Relaxed structures from a DFT study of CH3CHCH2 adsorbed on Al/Co-terminated CoAl(110) precovered with 6.6 AlCl per nm²

They can include metastable forms and reference structures, such as a clean host or a free molecule. Learned potentials proposed many of the starting structures, and made any amorphous part.

A slab (Al38C3Cl6Co32H6), relaxed in rev-vdW-DF2 with the first 32 atoms held:
85
Lattice="9.8332 0 0 -3.2777 9.2708 0 0 0 22.5" pbc="T T F"
Al 0 0 6
Co 2.458 0 6
Al 4.917 0 6
Co 7.375 0 6
Co -0.819 2.318 6
Al 1.639 2.318 6
Co 4.097 2.318 6
Al 6.555 2.318 6
Al -1.639 4.635 6
Co 0.819 4.635 6
Al 3.278 4.635 6
Co 5.736 4.635 6
Co -2.458 6.953 6
Al 0 6.953 6
Co 2.458 6.953 6
Al 4.917 6.953 6
Co 0.819 1.159 8.007
Al 3.278 1.159 8.007
Co 5.736 1.159 8.007
Al 8.194 1.159 8.007
Al 0 3.477 8.007
Co 2.458 3.477 8.007
Al 4.917 3.477 8.007
Co 7.375 3.477 8.007
Co -0.819 5.794 8.007
Al 1.639 5.794 8.007
Co 4.097 5.794 8.007
Al 6.555 5.794 8.007
Al -1.639 8.112 8.007
Co 0.819 8.112 8.007
Al 3.278 8.112 8.007
Co 5.736 8.112 8.007
Al 0 0.004 10.033
Co 2.46 0.021 10.03
Al 4.917 0.004 10.016
Al 1.629 2.322 10.017
Co 4.085 2.324 10.041
Al 6.538 2.294 10.02
Co 9.013 2.289 10.001
Al -1.638 4.636 9.97
Co 0.82 4.646 9.993
Al 3.28 4.638 10.031
Co 5.711 4.629 9.996
Al 4.921 6.947 10.016
Co -2.451 6.957 9.993
Al 0.008 6.969 10.01
Co 2.469 6.962 10.021
Co 4.114 9.262 10.037
Al -0.032 3.483 11.922
Co 7.387 3.503 11.916
Al 1.609 5.807 11.946
Al 6.571 5.773 11.923
Al -1.622 8.087 11.944
Al 3.25 1.221 12.021
Al 3.326 8.097 12.004
Co 5.696 1.114 12.104
Al 8.148 1.201 12.091
Co 2.411 3.519 12.11
Al 4.968 3.468 12.072
Co -0.834 5.773 12.064
Co 0.826 8.123 12.13
Co 5.78 8.083 12.11
Co 0.81 1.158 12.159
Co 4.098 5.791 12.155
C 4.563 0.392 13.607
H 1.08 8.492 13.744
Al 8.048 4.43 13.886
Al 1.406 2.476 14.024
Al 3.09 4.76 14.024
Al -0.096 6.772 13.982
Al 5.137 6.793 14.026
Al -3.084 9.126 14.024
C 5.926 0.618 14.06
H 3.785 0.903 14.209
H 3.195 8.953 14.267
H 5.694 2.582 14.951
C 6.195 1.627 15.147
H 7.271 1.819 15.259
Cl -0.373 3.385 15.447
Cl 6.575 5.348 15.441
Cl 1.615 6.205 15.437
Cl -1.23 8.167 15.429
Cl 2.955 3.112 15.73
Cl 5.297 8.424 15.767
H 5.833 1.236 16.117

A slab (Al38C3Cl6Co32H6), relaxed in rev-vdW-DF2 with the first 32 atoms held:
85
Lattice="9.8332 0 0 -3.2777 9.2708 0 0 0 22.5" pbc="T T F"
Al 0 0 6
Co 2.458 0 6
Al 4.917 0 6
Co 7.375 0 6
Co -0.819 2.318 6
Al 1.639 2.318 6
Co 4.097 2.318 6
Al 6.555 2.318 6
Al -1.639 4.635 6
Co 0.819 4.635 6
Al 3.278 4.635 6
Co 5.736 4.635 6
Co -2.458 6.953 6
Al 0 6.953 6
Co 2.458 6.953 6
Al 4.917 6.953 6
Co 0.819 1.159 8.007
Al 3.278 1.159 8.007
Co 5.736 1.159 8.007
Al 8.194 1.159 8.007
Al 0 3.477 8.007
Co 2.458 3.477 8.007
Al 4.917 3.477 8.007
Co 7.375 3.477 8.007
Co -0.819 5.794 8.007
Al 1.639 5.794 8.007
Co 4.097 5.794 8.007
Al 6.555 5.794 8.007
Al -1.639 8.112 8.007
Co 0.819 8.112 8.007
Al 3.278 8.112 8.007
Co 5.736 8.112 8.007
Al 9.818 0.005 10.036
Al 1.633 2.319 10.003
Co 4.099 2.335 9.982
Al 6.567 2.334 10.037
Co 0.829 4.619 10.001
Al 3.294 4.633 10.024
Al 8.183 4.622 10.026
Co 2.469 6.94 10.01
Al 0.002 6.962 9.971
Al 4.925 6.953 10.033
Co 7.351 6.962 10.017
Co -0.841 9.269 9.997
Al 1.637 9.264 9.971
Co 4.112 9.265 9.999
Co -0.814 2.321 10.058
Co 5.737 4.643 10.074
Al 3.308 1.146 11.904
Co 5.696 1.095 11.933
Co -0.796 5.858 11.903
Al 8.107 1.178 12.037
Co 2.476 3.448 12.048
Al 1.616 5.788 11.962
Al -1.654 8.127 11.987
Co 0.806 8.105 12.039
Al 3.258 8.123 11.956
Co 0.839 1.186 12.11
Al 4.965 3.397 12.069
Al -0.015 3.526 12.079
Co 4.099 5.816 12.145
Al 6.602 5.802 12.094
Co 7.411 3.523 12.183
Co 5.708 8.119 12.177
Al -0.099 6.865 13.83
Al 4.941 0.083 13.882
Al 3.166 4.668 13.89
Al 0.006 0.058 13.959
Al 1.903 2.196 13.983
C 8.317 3.299 14.012
Al 4.745 7.063 14.102
C 7.064 3.973 14.19
H -0.616 3.879 14.285
H 7.143 5.045 14.415
H 8.362 2.296 14.453
H 5.014 3.537 14.892
H 6.16 2.185 14.981
C 6.073 3.276 15.085
Cl 3.429 1.027 15.393
Cl 3.028 8.431 15.422
Cl 2.022 3.964 15.716
Cl -0.432 6.719 15.918
Cl 0.011 0.591 16.042
Cl 5.477 6.397 16.024
H 6.262 3.555 16.135

A slab (Al38C3Cl6Co32H6), relaxed in rev-vdW-DF2 with the first 32 atoms held:
85
Lattice="9.8332 0 0 -3.2777 9.2708 0 0 0 22.5" pbc="T T F"
Al 0 0 6
Co 2.458 0 6
Al 4.917 0 6
Co 7.375 0 6
Co -0.819 2.318 6
Al 1.639 2.318 6
Co 4.097 2.318 6
Al 6.555 2.318 6
Al -1.639 4.635 6
Co 0.819 4.635 6
Al 3.278 4.635 6
Co 5.736 4.635 6
Co -2.458 6.953 6
Al 0 6.953 6
Co 2.458 6.953 6
Al 4.917 6.953 6
Co 0.819 1.159 8.007
Al 3.278 1.159 8.007
Co 5.736 1.159 8.007
Al 8.194 1.159 8.007
Al 0 3.477 8.007
Co 2.458 3.477 8.007
Al 4.917 3.477 8.007
Co 7.375 3.477 8.007
Co -0.819 5.794 8.007
Al 1.639 5.794 8.007
Co 4.097 5.794 8.007
Al 6.555 5.794 8.007
Al -1.639 8.112 8.007
Co 0.819 8.112 8.007
Al 3.278 8.112 8.007
Co 5.736 8.112 8.007
Co 2.477 -0.001 9.997
Al 4.908 0.001 10.031
Co 7.37 0.005 9.982
Co -0.821 2.342 10.004
Al 1.654 2.338 10.04
Al 6.557 2.322 10.035
Al -1.635 4.625 10.042
Al 3.266 4.62 10.024
Co 5.742 4.612 10.003
Co -2.454 6.943 9.986
Al 0.003 6.951 10.033
Co 2.432 6.954 9.995
Al 4.921 6.962 9.964
Al 6.554 9.269 9.973
Co 4.109 2.314 10.06
Co 0.812 4.64 10.066
Co 0.788 1.11 11.93
Al 8.217 1.141 11.927
Al 6.532 5.805 11.935
Co 4.128 5.861 11.896
Al -1.671 8.119 11.926
Al 3.296 8.105 11.923
Co 5.732 8.108 12.047
Co 5.774 1.123 12.116
Al 3.219 1.161 12.059
Al 0.043 3.431 12.099
Al 4.903 3.505 12.08
Co -0.856 5.813 12.127
Al 1.675 5.801 12.077
Co 2.495 3.525 12.162
Co 7.376 3.467 12.188
Co 0.809 8.114 12.165
Al 0.057 0.094 13.877
Al 4.833 6.863 13.868
Al 6.776 2.121 14.049
C 3.452 3.351 13.96
Al 7.973 4.803 14.048
Al -0.239 7.125 14.032
Al 1.853 9.106 14.03
C 2.155 3.933 14.165
H 4.323 3.968 14.241
H 3.549 2.346 14.375
H 2.145 5.004 14.413
H 0.17 3.225 14.821
H 1.487 2.05 14.927
C 1.241 3.114 15.039
Cl 8.492 1.097 15.445
Cl 6.114 5.687 15.424
Cl 3.247 7.57 15.408
Cl -1.696 8.596 15.425
Cl 5.291 1.363 15.818
Cl -0.424 5.656 15.82
H 1.38 3.397 16.098

A slab (Al38C3Cl6Co32H6), relaxed in rev-vdW-DF2 with the first 32 atoms held:
85
Lattice="9.8332 0 0 -3.2777 9.2708 0 0 0 22.5" pbc="T T F"
Al 0 0 6
Co 2.458 0 6
Al 4.917 0 6
Co 7.375 0 6
Co -0.819 2.318 6
Al 1.639 2.318 6
Co 4.097 2.318 6
Al 6.555 2.318 6
Al -1.639 4.635 6
Co 0.819 4.635 6
Al 3.278 4.635 6
Co 5.736 4.635 6
Co -2.458 6.953 6
Al 0 6.953 6
Co 2.458 6.953 6
Al 4.917 6.953 6
Co 0.819 1.159 8.007
Al 3.278 1.159 8.007
Co 5.736 1.159 8.007
Al 8.194 1.159 8.007
Al 0 3.477 8.007
Co 2.458 3.477 8.007
Al 4.917 3.477 8.007
Co 7.375 3.477 8.007
Co -0.819 5.794 8.007
Al 1.639 5.794 8.007
Co 4.097 5.794 8.007
Al 6.555 5.794 8.007
Al -1.639 8.112 8.007
Co 0.819 8.112 8.007
Al 3.278 8.112 8.007
Co 5.736 8.112 8.007
Al -0.002 0.005 10.021
Co 2.45 0.023 10.006
Al 1.629 2.329 10.044
Co 4.085 2.339 10.018
Al 6.565 2.326 10.026
Co 0.824 4.615 9.998
Al 3.279 4.633 10.02
Al 8.183 4.611 10.036
Al 4.927 6.946 10.017
Co 7.362 6.946 9.983
Al 0 6.957 9.967
Co 2.469 6.96 9.991
Al 1.632 9.266 9.973
Co 4.119 9.264 10.008
Co -0.816 2.309 10.077
Co 5.729 4.631 10.057
Co 5.697 1.094 11.912
Co -0.782 5.838 11.93
Al 1.614 5.823 11.911
Al -1.619 8.088 11.913
Al 3.283 1.169 11.979
Al 6.642 5.766 12.049
Co 0.81 8.118 12.039
Al 3.28 8.116 11.977
Al 8.154 1.135 12.088
Al -0.041 3.549 12.081
Al 4.934 3.45 12.085
Co 4.074 5.822 12.083
Co 5.779 8.077 12.08
Co 0.813 1.148 12.171
Co 7.34 3.395 12.167
Co 2.469 3.517 12.16
Al 4.966 0.075 13.834
Al -0.081 6.86 13.873
Al 1.735 2.287 13.984
C 6.467 3.682 13.971
Al 3.054 4.875 14.014
Al 4.88 7.011 13.961
Al -3.074 9.073 14.005
C 7.577 2.796 14.171
H 5.476 3.267 14.245
H 7.286 1.752 14.348
H 6.592 4.671 14.426
H -0.855 4.276 14.922
C 8.63 3.258 15.142
H -0.334 2.585 15.188
Cl 1.316 5.857 15.418
Cl -1.505 7.837 15.417
Cl 5.213 8.818 15.661
Cl 4.489 5.541 15.774
Cl 5.114 0.256 15.945
Cl 2.204 2.318 16.084
H 8.208 3.252 16.164

A slab (Al38C3Cl6Co32H6), relaxed in rev-vdW-DF2 with the first 32 atoms held:
85
Lattice="9.8332 0 0 -3.2777 9.2708 0 0 0 22.5" pbc="T T F"
Al 0 0 6
Co 2.458 0 6
Al 4.917 0 6
Co 7.375 0 6
Co -0.819 2.318 6
Al 1.639 2.318 6
Co 4.097 2.318 6
Al 6.555 2.318 6
Al -1.639 4.635 6
Co 0.819 4.635 6
Al 3.278 4.635 6
Co 5.736 4.635 6
Co -2.458 6.953 6
Al 0 6.953 6
Co 2.458 6.953 6
Al 4.917 6.953 6
Co 0.819 1.159 8.007
Al 3.278 1.159 8.007
Co 5.736 1.159 8.007
Al 8.194 1.159 8.007
Al 0 3.477 8.007
Co 2.458 3.477 8.007
Al 4.917 3.477 8.007
Co 7.375 3.477 8.007
Co -0.819 5.794 8.007
Al 1.639 5.794 8.007
Co 4.097 5.794 8.007
Al 6.555 5.794 8.007
Al -1.639 8.112 8.007
Co 0.819 8.112 8.007
Al 3.278 8.112 8.007
Co 5.736 8.112 8.007
Al 4.915 0.001 10.023
Al 9.828 0.007 10.042
Al 1.63 2.321 10.012
Co 4.086 2.314 10.04
Al 6.54 2.293 10.015
Co 9.018 2.291 9.997
Al -1.637 4.642 9.96
Al 3.281 4.629 10.012
Co 5.721 4.626 9.976
Co 0.824 4.657 10.005
Co -2.452 6.978 10.015
Al 0.007 6.977 10.025
Co 2.463 6.952 10.022
Al 4.922 6.951 10.002
Co 4.109 9.26 10.041
Co 2.453 0.019 10.055
Al -0.033 3.489 11.91
Co 7.399 3.513 11.906
Al 6.561 5.766 11.906
Al 3.264 1.216 12.038
Al 4.996 3.461 12.042
Co -0.847 5.782 12.048
Al 1.632 5.804 12
Al -1.649 8.115 12.008
Al 3.302 8.074 11.993
Co 5.704 1.119 12.113
Al 8.133 1.223 12.068
Co 2.42 3.513 12.081
Co 4.129 5.753 12.058
Co 5.72 8.092 12.149
Co 0.818 1.181 12.181
Co 0.824 8.118 12.16
C 4.604 0.412 13.655
H 1.124 8.532 13.803
Al 8.039 4.446 13.874
Al 3.256 4.65 13.949
Al -0.124 6.793 13.928
Al 1.42 2.535 14.007
Al 5.078 6.751 13.986
Al 6.538 9.258 13.989
C 5.976 0.662 14.077
H 3.83 0.934 14.25
H 3.266 9.008 14.281
H 5.769 2.643 14.951
C 6.26 1.682 15.153
H 7.339 1.859 15.261
Cl -0.296 3.56 15.429
Cl 6.628 5.493 15.408
Cl 3.446 6.402 15.613
Cl 2.952 3.033 15.712
Cl -0.094 7.354 15.977
H 5.897 1.304 16.127
Cl 6.297 9.192 16.121
